Computed values

| Compound | Symmetry | Case | Theory | Result |
|---|---|---|---|---|
| ordered LiMg₀.₃Zn₀.₇N | P-4m2 | - | r²SCAN | formation enthalpy -0.51 eV/atom |
| Te2 Th1 | Pnma | elements: metals | r2SCAN+rVV10 | minimum site-exchange energy of two unlike atoms 4.76 eV |